According to DFT (r2SCAN), monoclinic Sc<sub>5</sub>AsSe<sub>5</sub> (C2/m, No. 12) has a 46 component of the elastic stiffness tensor in Voigt notation of -0.3 GPa.